Simulation summary

At the r2SCAN meta-GGA level, Ca4NSn2 [I41/amd, No. 141] shows an E_form of -0.9 eV atom⁻¹.
At the rev-vdW-DF2 level, the (110) surface plane of HfN3Y2 [I4/mmm, No. 139] (t_film = 9.5 Å) (remark: doubtful) shows an electron work function of 2.1 eV.